We ran r²SCAN on Al3AsInN3 (P3m1) (remark: doubtful) and found that its formation energy is -0.7 eV per atom. When calcium manganese tungsten oxide (Ca2MnWO6) (P2_1/c) is calculated with r²SCAN (remark: doubtful: it includes the strain energy of another functional's geometry), the formation energy is -2.8 eV per atom. We ran PBE on Nd4Co3Ge8 (Pmm2) and found that its formation energy is -0.7 eV per atom. We ran MACE-MPA-0 (machine-learned potential) on the Ta-Os compound Ta5Os (Cmmm) and found that its formation energy is -0.2 eV per atom. We ran mBEEF on nickel copper telluride (Ni2CuTe6) (C2/m) (remark: doubtful: it includes the strain energy of another functional's geometry) and found that its formation energy is -0.2 eV per atom. We ran PBEsol on beryllium mercury zinc sulfide (Be2HgZnS4) (Cm) and found that its formation energy is -0.7 eV per atom. When potassium lead cobalt hydride (KPbCoH6) (Cm) is calculated with LDA (remark: doubtful: it includes the strain energy of another functional's geometry), the formation energy is -0.2 eV per atom. We ran RPA@r2SCAN on V4Mn (I4/m) and found that its formation energy is -0.1 eV per atom. We ran SevenNet-0 (machine-learned potential) on the W-Ru-Co compound W2Ru7Co (P3m1) and found that its formation energy is 0.1 eV per atom. We ran PET-OMat-S (machine-learned potential) on PtPbH6 (R-3m) and found that its formation energy is 0.0 eV per atom. We ran r²SCAN on the Mn-Fe-Co-Ga compound MnFeCo6Ga4 (I4/mmm) (remark: doubtful: it includes the strain energy of another functional's geometry) and found that its formation energy is -0.2 eV per atom. We ran PBEsol on cesium indium chloride (Cs2InCl5) (P4/mmm) and found that its formation energy is -1.7 eV per atom.